DFT results

- amorphous indium gallium zinc oxide with an atomic ratio of In:Ga:Zn = 10:1:1, O atom (bonded to 4 In; 2.79 Å from the defect) at interstitial H (charge -1; as a hydroxyl; nearest metals In at 2.6 Å, In at 2.7 Å, In at 2.7 Å, In at 2.8 Å and In at 2.9 Å): LAK on r²SCAN geometries (remark: such values missed their lab check; a learned potential made the glass; it may ionize in a larger cell; metals trap two of the electrons, and in HSE06 such forms are almost never as stable as charge +1) C_Q(¹⁷O) 2.06 MHz
- layer of adsorbed NO on N-terminated ε-TaN(10-11), slab cell with a surface area of 1.12 nm²: optB88-vdW//rev-vdW-DF2 (remark: not checked against measurements; the surface itself rearranges) average binding energy per adsorbate at 5.4 per nm², with negative meaning bound -3.48 eV
- gaseous TeCl4, name: tellurium tetrachloride: binary-encounter-Bethe (BEB) theory on Hartree-Fock orbitals with an ωB97M-V threshold (remark: not checked against measurements) total electron ionization cross section at 100 eV 15.4 Å², total electron ionization cross section at 200 eV 11.8 Å², total electron ionization cross section at 500 eV 6.74 Å², total electron ionization cross section at 1000 eV 4.03 Å²
- germanium-I, Pt substitutional (Pt_{Ge}), neutral charge state: HSE06 (partly with r²SCAN force constants) + T-matrix (remark: not checked against measurements; rough, as its electronic state depends on the k-points; rough, as an atom is too loosely held to be harmonic; the force constants are rough) resonance frequency for phonon scattering 0.33 THz
- amorphous InGaZnO4 generated with a cooling rate of 270 K/ps, Zn atom (bonded to 5 O; 3.03 Å from the defect) at interstitial H (charge +1; as a hydroxyl; nearest metals Ga at 2.3 Å, Ga at 2.7 Å, Zn at 2.7 Å, In at 2.8 Å and Zn at 3.0 Å): LAK on r²SCAN geometries (remark: such values missed their lab check; a learned potential made the glass) QCC C_Q for Zn-67 22.0 MHz
- cyclo[CH(SiH)CHCHCHCH] adsorbed on Si-terminated ZrSi2(021) (axes c < a < b): rev-vdW-DF2 (remark: this method missed its lab check) formation energy relative to SiH4(g), CH4(g) and H2(g) 4.69 eV
- wurtzite indium nitride (space group P63mc), Ni incorporated on the In sublattice (Ni_{In}): r2SCAN minimum Ni–N interatomic distance in charge state +3 1.66 Å, displacement of Ni from the lattice site in charge state +3 0.57 Å, minimum Ni–N interatomic distance in charge state 0 1.96 Å, displacement of Ni from the lattice site in charge state 0 0.01 Å
- zincblende aluminum phosphide, O at an interstitial site (O_{i}), each chemical potential set to the energy per atom of the pure element: r²SCAN with HSE06 band edges (remark: a lower state may be missing; not checked against measurements) formation energy with the Fermi level at midgap -1.91 eV, stable charge state q at midgap E_F 0.00 e
- one Rh atom on free-standing pristine graphene, at 2% biaxial tension: r²SCAN+rVV10 (remark: this method missed its lab check) binding energy at the most stable site, relative to the free atom (positive = bound) 1.60 eV, transition-state energy relative to the isolated atom, for passage through the sheet 6.39 eV, energy change on moving one Rh atom from the bulk to its most stable site 4.18 eV, E_TS for penetration vs. bulk Rh 12.18 eV
- amorphous In-Ga-Zn oxide (In:Ga:Zn = 5:1:3), O atom (neighbours In at 2.07 Å (which has 5 O), In at 2.09 Å (6 O), In at 2.20 Å (6 O); 3.6 Å from the defect) at an O vacancy (charge 0; the missing O was bonded to 2 In, 1 Ga and 1 Zn; nearest metals In at 1.6 Å, In at 2.0 Å, Zn at 2.5 Å, Ga at 2.8 Å and Zn at 3.6 Å): r2SCAN (remark: not checked against measurements; a learned potential made the glass; with the core hole its sign may differ) O 1s BE shift (initial state only) vs. mean O BE of the defect-free film -0.22 eV, initial-state ΔBE(O 1s) vs. the same atom without the defect -0.48 eV
- gaseous SiH3Cl⁺, doublet, cation of: chlorosilane: ωB97X-D3(BJ) maximum Hirshfeld atomic spin population for H 0.28, Hirshfeld spin population on the Cl atom 0.53
- cubic zirconium carbide (ZrC) (space group Fm-3m), Cu incorporated on the Zr sublattice (Cu_{Zr}), Δμ_i ≤ 0 and vacancy E_f ≥ 0 as the only bounds on the rich limits, no limits from other compounds: r2SCAN (remark: not checked against measurements) defect formation energy of dissolved Cu, Zr-rich chemical potentials, bulk Cu reference 6.29 eV, defect formation energy of dissolved Cu, C-rich chemical potentials, bulk Cu reference 5.15 eV
- the gas-phase ion-pair formation e⁻ + CH2ClI → CH2I⁺ + Cl⁻ + e⁻: r²SCAN-D4//ωB97X-D3(BJ) (remark: not checked against measurements) thermodynamic threshold energy at 0 K 8.16 eV
- clean monoclinic HfO2(-111), ordered monolayer of the alcohol C8H18O (R-OH → RO* + H*, R = octyl, H* on a surface anion), 2.29 molecules/nm², 1 per cell: BEEF-vdW on rev-vdW-DF2 geometries (remark: not checked against measurements) reaction energy per molecule relative to the uncoated surface and gas-phase molecules (negative = favorable) -1.69 eV
- Dy-doped polar orthorhombic ZrO2 (Pca2₁) with Dy on 12.5% of cation sites and charge-compensating vacancies on 3.12% of O sites, zero stress, single Zr28Dy4O62 SQS, single domain, axis 1 ∥ long axis, axis 3 ∥ P (fluorite reference): HSE06 (remark: not checked against measurements; a more distorted form of the stress-free polar phase is lower) piezoelectric coefficient e33 -0.79 C/m2, piezoelectric coefficient e31 -0.75 C/m2, piezoelectric coefficient e32 -1.11 C/m2, piezoelectric coefficient e15 -0.05 C/m2, piezoelectric coefficient e24 0.70 C/m2
- rearranged form of amorphous SiO2 with F, one impact of a neutral 5 eV F atom, incident along the normal, aimed at a point 0.1 Å from the highest Si atom, on a line that passes 0.89 Å from F 0.8 Å above the top and 0.10 Å from Si 0.4 Å below the top, slab at 0 K, at the moment of the greatest force on the projectile: r²SCAN molecular dynamics (remark: one trajectory, not a mean; a learned potential made the glass) force on the incident particle 9.3 eV/Å, distance between the projectile and the nearest F atom 1.53 Å, projectile depth d below the host's uppermost atom (d < 0 above it) -1.95 Å, instantaneous projectile kinetic energy 2.68 eV
- α-quartz germanium dioxide, F–vacancy complex (F_{O}–V_{O}), in the lowest-energy configuration along its migration path: HSE06 (remark: a rival form or path lies close; not checked against measurements) relaxation volume ΔV_rel of the +1 charge state, Fermi energy at the valence band edge -11.6 Å^3, relaxation volume (charge state +1, electron reservoir at the CBM) -2.6 Å^3
- wurtzite aluminum nitride (space group P63mc), O–vacancy complex (O_{N}–V_{Al}), charge -2, Cs symmetry, atom: the defect's O, with 3 Al as neighbours: PBEsol at r²SCAN's lattice highest local vibrational mode (LVM) frequency with only this atom allowed to move 614 cm-1
- amorphous Al2O3 surface at a coverage of 7.2 OH per nm², surface O atom (bonded to H and 2 Al, and to Ti of the adsorbate; donating an H bond to O; 1.4 Å below the adsorbate-free surface's top heavy atom) beside intact adsorbed TiF4, surface coverage 0.90 nm⁻²: HSE06 ΔSCF on r²SCAN+rVV10 geometries (remark: its lab check passed, but had no case like this; one small patch, and a learned potential made the glass; the surface is metastable, as it has a lower form; partly dissociated, with a bond stretched by over 18%; a bond of the surface opens) O 1s binding energy (referenced to the vacuum level of the adsorbate-free surface, calibrated to one measured line) 537.21 eV, binding energy offset of the oxygen 1s photoemission peak from the substrate's own peak 1.22 eV
- single Cu adatom on W(110) with 0.25 ML Pt substituted into the top layer: PBEsol (remark: not checked against measurements; the added element's arrangement is assumed) adatom migration barrier for hopping in the most favorable direction 0.423 eV, activation barrier for atomic exchange between the adatom and the surface layer 0.674 eV
- cubic BaPdSi (space group P213), crystal structure from r2SCAN: PBEsol + Boltzmann transport with a constant mean free path (remark: the same calculation in r2SCAN missed its lab check) low-field Hall coefficient R_0 at T = 295 K 15.4 ×10⁻¹⁰ m³/C
- gas-phase dissociation In(CH2SiMe3)Cl2 → In(CH2SiMe3)Cl + Cl: ωB97M-V//ωB97X-D3(BJ) (remark: not checked against measurements) BDE at 0 K 3.96 eV
- the gas-phase reaction CH3CH(CH3)NC(CH3)NC(CH3)CH3 → CH3CHNC(CH3)NC(CH3)CH3 + CH3: a collision-limit estimate on ωB97M(2)//PBE0-D3(BJ) with Lindemann falloff (remark: not checked against measurements) common logarithm of an upper bound to k in s⁻¹ at 300 °C, N2 bath gas at 100 Pa -10.3
- neutral Mg atom interacting with a neutral Fe atom in vacuum, lowest-energy state found, zero impact parameter, as a function of c.m. collision energy: scalar-relativistic r²SCAN (remark: not checked against measurements) minimum approach distance at an energy of 1000 eV 0.4265 Å, minimum approach distance at an energy of 3000 eV 0.2807 Å
- AlH(Me-amd) adsorbed on the Rh(111) surface, Me-amd: N,N'-dimethylacetamidinate: rev-vdW-DF2 (remark: this method missed its lab check) formation energy taking Al(s), CH4(g), NH3(g) and H2(g) as the reference states 0.83 eV
- aqueous half-reaction [MoOCl2(H2O)3] + H⁺ + e⁻ ⇌ [MoCl2(OH)(H2O)3]: ωB97M-V/SMD//B3LYP-D4 with no outer waters (remark: this method missed its lab check; the method's mean absolute error on like measurements is 0.49 V) standard potential E° vs. SHE 0.03 V
- CH3CCH adsorbed on Co(0001): r²SCAN+rVV10//rev-vdW-DF2 (remark: the same calculation in rev-vdW-DF2 missed its lab check on binding energies) ΔG_ads (harmonic approximation, 200 °C, 10 Pa) -1.71 eV, ΔG_ads (harmonic approximation, 300 °C, 10 Pa) -1.45 eV, ΔG_ads (harmonic approximation, 400 °C, 10 Pa) -1.18 eV
- amorphous In-Ga oxide (In:Ga = 1:5), O atom (bonded to 2 In and 2 Ga; 3.83 Å from the defect) at interstitial H (charge +1; as a hydroxyl; nearest metals Ga at 2.3 Å, Ga at 2.4 Å, Ga at 2.5 Å, In at 3.1 Å and In at 3.2 Å): r2SCAN (remark: such values missed their lab check; a learned potential made the glass) C_Q(¹⁷O) -2.71 MHz, quadrupolar asymmetry 0.54
- the reaction Ta(CH3O)5* → Ta(CH3O)4* + CH3O* on Al-terminated Al3Ta(110): harmonic transition-state theory on RPBE//rev-vdW-DF2 (remark: no saddle, as the path falls straight to the products) log10(k_1/s⁻¹), forward step, T = 200 °C 3.3, log10(k_1/s⁻¹), forward step, T = 300 °C 4.7, log10(k_1/s⁻¹), forward step, T = 400 °C 5.7, log10 of the reverse rate constant in s⁻¹ at 300 °C, per site at unit coverages 4.6, log10 of the fraction of gas-phase collisions with the surface that lead to reaction at 300 °C -4.3
- an extra Al atom in hydrogenated amorphous carbon (a-C:H) with 36% H, mean over cells' lowest sites: PBEsol on r²SCAN geometries (remark: not checked against measurements; the glass is a bond-switching model; charge or spin leaves the guest in some cells; an electronic state is unsure) (+/0) level relative to the valence band maximum 0.63 eV
- one excess H2O in molecular or dissociated (2 OH) form in a-InGaZnO (In/Ga/Zn = 2/1/3), charge 0, as two hydroxyls, with O bonded to Zn at 2.08 Å, In at 2.20 Å, In at 2.30 Å, and O bonded to Zn at 2.00 Å, Zn at 2.01 Å, Zn at 2.31 Å: r2SCAN (remark: a learned potential made the glass) wavenumber of the highest harmonic normal mode of the defect in a frozen host 3362 cm-1, mean QTAIM charge of those O atoms -1.29 e
- aqueous equilibrium [NbO(O2)2(H2O)2]⁻ + H2O2 ⇌ [Nb(O2)3(H2O)]⁻ + 2 H2O, ligand, in any protonation state: peroxide: ωB97M-V/C-PCM//B3LYP-D4 with no outer waters (remark: not checked against measurements, and ωB97M-V/SMD's mean absolute error on binding constants is 8.1 log units) common logarithm of the reaction equilibrium constant at 25 °C 4.6